Calculated properties

DFT (r2SCAN) predicts that an atomically thin sheet of NbSSe (bilayer, one layer rotated by 180°, Se at the hollow site) has an electronic DOS in a window of about ±0.2 eV centered on the Fermi energy of 0.857 states/eV per atom.